We ran transition-state theory on optB88-vdW//r2SCAN+rVV10 on bis(hexafluoroacetylacetonato)copper adsorbed on a full inhibitor layer of (dimethylamino)trimethylsilane (bound by SiMe3(NMe2) + H* → SiC3H9* + C2H7N; 0.7 per nm²) on methylated amorphous SiO2 (a model of SiOCH), with 2.8 Si-CH3 and 1.4 OH per nm² (1.45 nm² cell, gas at 10 Pa) (remark: not checked against measurements; crowded by its periodic images; one patch of a glass that a learned potential made; the slab may have a lower form; with estimated vibrations) and found that its log10 of the fractional coverage of physisorbed or chemisorbed intact molecules in equilibrium with the gas at 250 °C, not counting reactions is -2.5. When tricarbonyl(cycloheptatriene)molybdenum adsorbed on a-HfO2 (6.7 OH/nm²) (lateral cell area 1.19 nm², under 10 Pa of gas) is calculated with transition-state theory on rev-vdW-DF2//r2SCAN+rVV10 (remark: not checked against measurements; one patch of a glass that a learned potential made), the log10 of the fractional coverage of physisorbed or chemisorbed intact molecules in equilibrium with the gas at 250 °C, not counting reactions is -5.8. We ran transition-state theory on rev-vdW-DF2//r2SCAN+rVV10 on MoF6 adsorbed on a full inhibitor layer of (dimethylamino)trimethylsilane (bound by SiMe3(NMe2) → SiC5H14N* + ½ H2; 2.0 per nm²) on clean tungsten (110) surface (lateral cell area 1.48 nm², under 10 Pa of gas) (remark: not checked against measurements; with estimated vibrations) and found that its log10 of the fractional coverage of physisorbed or chemisorbed intact molecules in equilibrium with the gas at 400 °C, not counting reactions is -0.2. We ran transition-state theory on rev-vdW-DF2//r2SCAN+rVV10 on tris(acetylacetonato)ruthenium adsorbed on clean ruthenium (0001) surface (lateral cell area 1.57 nm², under 10 Pa of gas) (remark: this method missed its lab check on desorption; crowded by its periodic images; the adsorbed molecule has a nearly broken bond) and found that its log10 of the fractional coverage of physisorbed or chemisorbed intact molecules in equilibrium with the gas at 250 °C, not counting reactions is 0.0. We ran transition-state theory on optB88-vdW//r2SCAN+rVV10 on MoCl5 adsorbed on a full inhibitor layer of p-toluidine (bound by toluidine → C7H8N* + ½ H2; 5.6 per nm²) on bare TiN(100) slab (lateral cell area 1.78 nm², under 10 Pa of gas) (remark: not checked against measurements; the adsorbed precursor is ionized, so this holds only at about one per cell; with estimated vibrations) and found that its log10 of the fractional coverage of physisorbed or chemisorbed intact molecules in equilibrium with the gas at 400 °C, not counting reactions is -4.3. When Mo(C6H6)2 adsorbed on bare Cu(111) (0.88 nm² cell, gas at 10 Pa) is calculated with transition-state theory on rev-vdW-DF2//r2SCAN+rVV10 (remark: this method missed its lab check on desorption; a structure isn't fully relaxed), the log10 of the fractional coverage of physisorbed or chemisorbed intact molecules in equilibrium with the gas at 250 °C, not counting reactions is -4.0.